* reaction Al(N(CH3)2)2(Cp)* → Al(N(CH3)2)(Cp)* + N(CH3)2* on Al-terminated D023-ZrAl3(110): rev-vdW-DF2 Al-N distance in the transition state (breaking bond) 2.91 Å, magnitude of the transition state's imaginary frequency (rigid slab) 119 cm-1, net Bader charge on the adsorbate in the transition state -1.40 e, zero-point correction to the forward barrier -0.05 eV
* reaction AlH3(N(CH3)3)* → AlH3* + N(CH3)3* on Al-terminated Al3Ti(110) precovered with 17.1 Al per nm², lateral cell area: 1.4 nm²: rev-vdW-DF2 Al-N distance in the transition state (breaking bond) 3.33 Å, magnitude of the transition state's imaginary frequency (rigid slab) 23 cm-1, net Bader charge on the adsorbate in the transition state -1.03 e, zero-point correction to the forward barrier -0.09 eV
* splitting of AlH3(N(CH3)3)* into AlH3* and N(CH3)3* on the Ru(0001) surface precovered with 9.8 O per nm², lateral cell area: 1.02 nm²: rev-vdW-DF2 (remark: the barrier may be too high, as the path starts above the reactants' lowest state) Al-N distance in the transition state (breaking bond) 3.16 Å, magnitude of the transition state's imaginary frequency (rigid slab) 93 cm-1, net Bader charge on the adsorbate in the transition state 0.74 e, zero-point correction to the forward barrier -0.07 eV